Simulation summary

## amorphous Ga2O3, O atom (neighbours Ga at 1.88 Å (which has 4 O), Ga at 1.89 Å (4 O), Ga at 1.95 Å (5 O); 1.97 Å from the defect) at an O vacancy (charge +2; the missing O was bonded to 2 Ga; nearest metals Ga at 2.4 Å, Ga at 2.7 Å, Ga at 3.0 Å, Ga at 3.3 Å and Ga at 3.5 Å)
HSE06 on r2SCAN geometries results
remark: such values missed their lab check; a learned potential made the glass
¹⁷O quadrupole coupling constant (C_Q): 6.31 MHz
asymmetry ηQ of the quadrupole coupling tensor: 0.43

## a-In–Ga–Zn–O with cation ratio In:Ga:Zn = 1:3:6, O atom (bonded to 1 In, 1 Ga and 2 Zn at 1.93 to 2.15 Å), quenched sample no. 4, free of defects
r2SCAN with semicore states results
remark: such values missed their lab check; a learned potential made the glass
¹⁷O quadrupole coupling constant (C_Q): -2.86 MHz

## amorphous In-Ga-Zn oxide (In:Ga:Zn = 4:2:3), O atom (bonded to 2 In and 1 Zn; to 3 In and 1 Zn without the defect; 2.43 Å from the defect) at an O vacancy (charge +2; the missing O was bonded to 1 In, 1 Ga and 2 Zn; nearest metals Zn at 2.1 Å, In at 2.5 Å, Ga at 2.6 Å, Zn at 2.7 Å and Zn at 3.5 Å)
HSE06 on r2SCAN geometries results
remark: such values missed their lab check; a learned potential made the glass; includes a lasting rearrangement of the glass
¹⁷O quadrupole coupling constant (C_Q): 6.29 MHz

## amorphous In2O3 (a-In2O3), O atom (bonded to 4 In; 2.72 Å from the defect) at an O vacancy (charge +2; the missing O was bonded to 4 In; nearest metals In at 2.3 Å, In at 2.5 Å, In at 2.5 Å, In at 2.6 Å and In at 3.1 Å)
LAK on r2SCAN geometries results
remark: such values missed their lab check; a learned potential made the glass
¹⁷O quadrupole coupling constant (C_Q): 2.39 MHz

## a-In–Ga–Zn–O with cation ratio In:Ga:Zn = 1:3:2, O atom (bonded to 2 Ga and 1 Zn; 2.93 Å from the defect) at an O vacancy holding one H (charge -1; as H on metal; the missing O was bonded to 1 In and 2 Ga; nearest metals Ga at 1.8 Å, Ga at 2.0 Å, Ga at 2.8 Å, In at 3.0 Å and Zn at 3.3 Å)
HSE06 on r2SCAN geometries results
remark: such values missed their lab check; a learned potential made the glass; metals trap two of the electrons, and in HSE06 such forms are almost never as stable as charge +1; includes a lasting rearrangement of the glass
¹⁷O quadrupole coupling constant (C_Q): 5.16 MHz

## amorphous In-Ga-Zn oxide (In:Ga:Zn = 3:1:2), O atom (bonded to 2 In and 1 Ga; 3.85 Å from the defect) at interstitial H (charge +1; as a hydroxyl; nearest metals Ga at 2.7 Å, In at 2.8 Å, In at 2.8 Å, In at 2.8 Å and Zn at 2.9 Å)
HSE06 on r2SCAN geometries results
remark: such values missed their lab check; a learned potential made the glass; includes a lasting rearrangement of the glass
¹⁷O quadrupole coupling constant (C_Q): 4.02 MHz

## a-In–Ga–Zn–O with cation ratio In:Ga:Zn = 1:2:1, O atom (bonded to 2 Ga and 2 Zn; to 2 Ga and 1 Zn without the defect; 3.56 Å from the defect) at an O vacancy holding two H (charge +2; as one H on metal and a hydroxyl; the missing O was bonded to 1 In, 2 Ga and 1 Zn; nearest metals Ga at 1.7 Å, Ga at 2.2 Å, In at 2.4 Å, Zn at 2.5 Å and Zn at 3.6 Å)
HSE06 on r2SCAN geometries results
remark: such values missed their lab check; a learned potential made the glass
¹⁷O quadrupole coupling constant (C_Q): 4.20 MHz

## amorphous Ga-Zn mixed oxide with a molar Ga-to-Zn ratio of 1:5, O atom (bonded to 1 Ga and 3 Zn; 3.20 Å from the defect) at an O vacancy holding one H (charge -1; as H on metal; the missing O was bonded to 1 Ga and 2 Zn; nearest metals Zn at 1.8 Å, Zn at 2.1 Å, Zn at 2.7 Å, Zn at 2.7 Å and Ga at 2.9 Å)
HSE06 on r2SCAN geometries results
remark: such values missed their lab check; a learned potential made the glass; metals trap two of the electrons, and in HSE06 such forms are almost never as stable as charge +1
¹⁷O quadrupole coupling constant (C_Q): -3.48 MHz